First-principles data

Crystal; Space group; System; Functional; Remark; Result
calcium niobium oxide Ca4Nb2O9; P3c1, trigonal; -; r²SCAN; -; formation energy -3.22 eV per atom
strontium palladium oxide Sr2Pd3O8; R-3m, rhombohedral; -; HSE; -; "theoretical direct band gap 2.54 eV; theoretical E_gap with SO coupling 2.43 eV; mass density 5.77 g cm⁻³; E_compound − E_competing phases 18 meV per atom"
(10-16) Al1 As1 Be1 Te1 surface; P6_3mc, hexagonal; -; r²SCAN; may be polar; specific surface energy 0.82 J/m^2
copper aluminum titanium sulfide Cu5Al9TiS20; Cm, monoclinic; -; r²SCAN; -; "mass density 3.40 g cm⁻³; E_compound − E_competing phases 39 meV per atom; cohesive energy 4.31 eV per atom; DOS(E_F) 0.48 per eV per atom"
palladium phosphide PdP2; Pa-3, cubic; -; r²SCAN; -; incompressibility 152 GPa
Ba-Pd-Au compound Ba12PdAu6; R-3, rhombohedral; -; r²SCAN; -; incompressibility 20 GPa
B1 F3 Mg1 O3 Si1; R3, rhombohedral; -; r²SCAN+rVV10; -; formation energy -3.18 eV per atom
LiAlW2N4; Pnnm; carriers: holes; HSE06 with spin-orbit coupling where it matters, averaged at 300 K, over all directions; -; average hole effective mass (HSE06) 0.39 m_0